Simulation summary

| Crystal | Space group | Case | Method | Remark | Result |
|---|---|---|---|---|---|
| amorphous Ti45Al30N25 | - | melt-quenched, atoms at rest | r2SCAN + Kubo-Greenwood on PBEsol geometries | this method missed its lab check on glasses; a learned potential made the glass | residual resistivity 219 micro-ohm cm |
| a-SiO₂ terminated by OH at an areal density of 4.1 nm⁻² | - | band of the O-H stretch of OH bonded to Si (2 modes per cell) at the reacting site before the step O-H* + SiMe3(NC4H8) → O-SiMe2(NC4H8)* + CH4, computational cell 1.5 nm² in area | GGA-PBEsol | such values missed their lab check in r2SCAN+rVV10; one small patch, and a learned potential made the glass | ω_harm (intensity-weighted mean) 3741 cm^-1 |
| amorphous oxide of In and Zn in the atomic ratio 2:1 | - | In atom (neighbours O at 2.06, 2.17, 2.17, 2.22 and 2.23 Å; H at 1.92 Å; nearest metal In at 2.97 Å; 1.92 Å from the defect) at interstitial H (charge -1; as H on metal; nearest metals In at 1.9 Å, In at 2.0 Å, In at 2.2 Å, In at 3.0 Å and Zn at 3.3 Å) | r²SCAN | not checked against measurements; a learned potential made the glass; usually not the lowest form at this charge; includes a lasting rearrangement of the glass; without the cell's charged background, about 0.2 eV higher per unit of positive charge; with the core hole its sign may differ | In 1s XPS binding energy shift (initial-state approximation) referenced to the mean of all In sites in the defect-free film 0.01 eV; In 1s binding energy shift without final-state effects, relative to the same atom in the absence of the defect 0.31 eV |
| elemental rhodium | Fm3̄m | surface step with line direction [001] on the (110) plane, vicinal model: unreconstructed (430), single-height steps, terrace width = 9.3 Å | LDA on rescaled PBEsol geometries | rough, as it depends on the slab's thickness; such dipoles came out smaller than the few measured ones | step dipole moment per repeat unit (positive when it reduces the work function) 0.024 D |
| amorphous InGaZnO_x (In/Ga/Zn molar ratio 4/2/3) | - | O atom (bonded to 2 In and 2 Ga; 3.37 Å from the defect) at an O vacancy with one H 2.2 Å away (charge -1; as H on metal; the missing O was bonded to 2 In and 2 Ga; the metals nearest to the vacant site are In at 1.5 Å, Zn at 1.7 Å, In at 2.3 Å, Ga at 2.8 Å and Ga at 3.7 Å) | HSE06 on r2SCAN geometries | such values missed their lab check; a learned potential made the glass; metals trap two of the electrons, and in HSE06 such forms are almost never as stable as charge +1 | nuclear quadrupole coupling constant C_Q of ¹⁷O 2.80 MHz |
| cubic yttrium sesquioxide | Ia3̄ | substitutional aluminum on the yttrium site paired with substitutional nitrogen on the oxygen site, charge 0, spin 1/2, on the Y site with 6 O at a mean 2.28 Å, about C1 symmetry, nucleus: O with 4 Y at 2.23 to 2.34 Å, 3.14 Å from the atom with the most spin | PBEsol on HSE06 geometries | - | isotropic hyperfine interaction with the oxygen-17 nucleus -5.75 MHz; ¹⁷O anisotropic HFCC A_aniso (A∥ = A_iso + 2A_aniso) -4.19 MHz; ¹⁷O quadrupolar coupling constant C_Q 0.84 MHz; net unpaired spin inside the atomic Voronoi polyhedron 0.027 electrons |
| rhombohedral LaAlO3 | R-3c | Hf on Al's site next to a vacancy of Al, in its lowest form at each charge | DD-r2SCAN | rough, as the host's stress is far from linear; not checked against measurements | relaxation volume for q = -2, E_F at the VBM 23.5 Å^3; relaxation volume (charge state -2, electron reservoir at the CBM) 26.2 Å^3; strain derivative of the defect formation energy, dE_f/dε, for biaxial tension in the (001) plane, q = -2, E_F at the VBM -504 meV/%; strain sensitivity of the defect formation energy under [100] uniaxial tensile stress, signed minimum over orientations (q = -2, Fermi level at VBM) -131 meV/%; max. dE_f/dε over orientations (uniaxial stress ∥ [100], tensile ε > 0, q = -2, E_F = E_VBM) -111 meV/% |
| SiHCl₂ on Si-terminated tetragonal WSi₂(112) with 14.5 preadsorbed O atoms per nm² | - | slab area 1.24 × 10⁻¹⁴ cm² per cell | rev-vdW-DF2 | the surface itself rearranges; the layer rearranges into a higher form than its reference, and a lower one may exist; an adsorbed state may be short-lived; the layer has a lower arrangement that the search missed; may include a further rebuilding of the surface | shortest adsorbate-surface Si-Si bond length 2.43 Å; smallest bond length between Cl of the adsorbate and Si of the surface 2.51 Å; longest Cl–Si bond in the adsorbed species 2.20 Å; intra-adsorbate Si–H bond length 1.49 Å |
| the reaction CCHCH2O* → CH2CHC* + O* on Pt(111) | - | - | harmonic transition-state theory on r2SCAN+rVV10//rev-vdW-DF2 | the same calculation in rev-vdW-DF2 missed its lab check on barriers | log10(k_1/s⁻¹), forward step, T = 200 °C 0.3; log10(k_1/s⁻¹), forward step, T = 300 °C 2.6; log10(k_1/s⁻¹), forward step, T = 400 °C 4.3; common logarithm of the rate constant of the back reaction in s⁻¹ per site, at 300 °C and unit coverages 0.1 |
| Ge(111), with one H on each top Ge atom | - | etch step (*Ge)3GeBr + HCl(g) → (*Ge)2GeBrCl + *GeH (HCl breaking the Ge-Ge back bond), 1.25 nm² cell | HSE06-D3(BJ)//r2SCAN+rVV10 with a ωB97M-V cluster correction | r2SCAN+rVV10 missed its lab check on barriers | E_a from the adsorbed state 2.31 eV; ΔE_TS (relative to the separated reactants) 2.09 eV; reverse barrier 1.51 eV |
| amorphous oxide of In and Ga in the atomic ratio 1:1 | - | O atom (bonded to 3 In and 1 Ga; 3.32 Å from the defect) at an O vacancy with one H 2.1 Å away (charge -1; as H on metal; the missing O was bonded to 1 In and 2 Ga; the metals nearest to the vacant site are Ga at 1.4 Å, In at 1.7 Å, Ga at 2.5 Å, Ga at 3.4 Å and Ga at 3.4 Å) | r²SCAN | not checked against measurements; a learned potential made the glass; the structure isn't a minimum in HSE06; metals trap two of the electrons, and in HSE06 such forms are almost never as stable as charge +1; without the cell's charged background, about 0.2 eV higher per unit of positive charge; with the core hole its sign may differ | O 1s XPS binding energy shift (initial-state approximation) referenced to the mean of all O sites in the defect-free film -0.02 eV; O 1s binding energy shift without final-state effects, relative to the same atom in the absence of the defect -0.39 eV |
| HF attack on an InCl₂(H₂O)-PH₂ cluster representing InP with In–P bond rupture in aqueous medium | - | 3 additional explicit water molecules, 1 M etchant, pathway in which the metal first binds the incoming group | B3LYP-D4/C-PCM | this method missed its lab check; the metal has fewer neighbors than in many solids, so may react far more easily than its film; the metal may hold too few waters; ωB97M-V's barriers on metals are below measured ones | Gibbs free energy at 25 °C of the upper point relative to the lower point (points taken from the ωB97M-V barrier) 60.1 kJ/mol |
| the reaction CH3CH2OH* → CH3CH2O* + H* on Mo(110) precovered with 1.7 C6H6 per nm² | - | 1.75 nm² cell | harmonic transition-state theory on RPBE//rev-vdW-DF2 | the reactant is unbound in this method, so this means little | log10(k_1/s⁻¹), forward step, T = 200 °C 12.8; log10(k_1/s⁻¹), forward step, T = 300 °C 12.8; log10(k_1/s⁻¹), forward step, T = 400 °C 12.9 |
| boron monoarsenide | F4̄3m | In_B substitutional defect at a 90° Shockley partial with As core, Burgers vector 1/6⟨112⟩, line along ⟨110⟩, glide plane (111), core structure: glide set, with the double-period reconstruction, one defect per 13.5 Å of line | r²SCAN | not checked against measurements; includes the potential of a charged line, which depends on the cell | 0/-2 charge-state transition energy at the dislocation core, referenced to the bulk valence band edge 0.47 eV |
| interstitial H near the SiO₂/4H-SiC interfaces on both polar faces (model 3) | - | 5.0 Å into the amorphous SiO2 from interface 1, the Si face, (0001), of 4H-SiC against SiO2, bonded to 1 O at charge +1, bonded to 1 Si at charge -1, Fermi level at the VBM of 4H-SiC, against H2 molecules | HISS | one site in one model; not checked against measurements | E^f (q = +1) -0.65 eV; E^f (q = 0) 2.28 eV; E^f (q = -1) 4.18 eV |
| RhAl | Pm-3m | randomly placed F atoms on Rh sites, 6.1 per 100 lattice sites, or 12% of the Rh sites, atoms at rest, averaged over directions | r2SCAN + Kubo-Greenwood on PBEsol geometries | many defects may have changed form on relaxing | residual resistivity ρ_0 127 micro-ohm cm; concentration-normalised residual resistivity of the defects 21 μΩ cm per % of sites |
| BH₂ adsorbate on Ir(111) precovered with acetylacetonate (acac) at an areal density of 1.9 nm⁻² | - | 1.61 nm² cell, acac: acetylacetonate | rev-vdW-DF2 | - | Bader charge on the adsorbate (net) 0.10 e; ΔWF on adsorption -0.04 eV; top harmonic vibrational frequency of the adsorbed species 1804 cm^-1 |
| hydroxylated monoclinic HfO₂(1̄11) surface (2.3 terminal OH/nm², 2.3 bridging OH/nm²) | - | Hf atom (in C9H23HfN3; bonded to 3 N, and to 2 O of the surface) of the adsorbed product of the step O-Hf(NEtMe)3* + O → O-Hf(NEtMe)2(NMeCHMe)* + OH (earlier: Hf(NEtMe)4 binds at O-H and loses NEtMe as HNEtMe), at a coverage of 0.76/nm² | r2SCAN+rVV10 | the product may have lower forms | shortest Hf-N bond distance 2.12 Å; longest Hf–N bond 2.20 Å; shortest adsorbate–surface Hf–O distance 1.91 Å; d_max(Hf–O_surf) 2.16 Å; vertical offset Δz from the highest non-H atom of the pre-adsorption surface 0.8 Å |
| Ga₂O₃ in the amorphous state | - | metal with the most spin at an O vacancy holding one H (charge 0; with one electron trapped on metals) | r²SCAN | not checked against measurements; a learned potential made the glass; this method's Ga and In couplings were 30 to 70% too small in two measured radicals; the isotropic part lacks core polarization; such forms are almost never the stable ones; some sites may ionize in a larger cell | isotropic ⁶⁹Ga hyperfine coupling (mean over the 8 sites where it's bonded to 4 O) 2675 MHz |
| bare (101̄0) surface of GaN | - | band of the rock of CH3 bonded to Si (the highest in wavenumber of 3 such; 3 modes per cell) at the reacting site after the step SiMe3(NMe2) → SiMe3* + NMe2*, computational cell 1.0 nm² in area | r2SCAN+rVV10 | the product may have lower forms | harmonic frequency ω of the band's lowest-frequency mode 830 cm^-1; highest harmonic frequency in the band 858 cm^-1; harmonic frequency ω seen with the IR field perpendicular to the surface plane 857 cm^-1; harmonic vibrational frequency (E ∥ surface) 834 cm^-1 |
| anatase titanium(IV) oxide | I4₁/amd | substitutional molybdenum on the titanium site | HSE | - | luminescence band width at 300 K for capture of a hole by the defect with charge +1 0.70 eV |
| gas-phase reaction Mo(MeCp)(CO)(NO) + SiF(OH)(OSiH3)2 → MoH(OSiF(OSiH3)2)(MeCp)(CO)(NO) | - | second reactant: a molecular model of a silanol beside a fluoride; surface modeled: silica | ωB97X-D3(BJ) | the path may end in a higher isomer of the product | r_H–O (broken bond, product geometry) 3.51 Å; Mayer's bond order for the ruptured hydrogen-oxygen bond in the reaction product 0.00; new Mo–H bond length in the product 1.69 Å; Mo–H Mayer bond order in the product (new bond) 0.77; new Mo–O bond length in the product 2.04 Å; Mo–O Mayer bond order in the product (new bond) 0.69 |
| amorphous In-Ga oxide (In:Ga = 1:5) | - | O atom (bonded to 3 Ga; 3.50 Å from the defect) at an O vacancy holding one H (charge -1; as H on metal; the missing O was bonded to 1 In and 2 Ga; nearest metals In at 1.8 Å, Ga at 2.0 Å, Ga at 2.2 Å, Ga at 3.3 Å and Ga at 3.5 Å) | LAK on r2SCAN geometries | such values missed their lab check; a learned potential made the glass; metals trap two of the electrons, and in HSE06 such forms are almost never as stable as charge +1 | nuclear quadrupole coupling constant C_Q of ¹⁷O 5.30 MHz |
| adsorbate-free Co(0001) surface | - | ordered monolayer of the phosphonic acid C11H26NO3P (R-PO(OH)2 → RPO3H* + ½ H2, R = 11-aminoundecyl), coverage 3.17 molecules nm⁻², 1 per surface cell | rev-vdW-DF2 | this kind of calculation missed its lab check; such changes were mostly too negative | ΔΦ -1.61 eV |